Computed values

Hg4Se3S (space group Pmn21) by Boltzmann equation in r2SCAN+rVV10 => ⟨Γ/ω⟩ (phonon BTE, r2SCAN, 300 K) 25.50 %
Th6PtC4 (space group C2/m), temperature: 300 by Boltzmann equation in r2SCAN+rVV10 => ⟨Γ/ω⟩ (phonon BTE, r2SCAN, 300 K) 5.08 %, off-diagonal fraction κ$_{OD}$/κ$_{L}$ at 300 K (BTE, r2SCAN) 17.39 %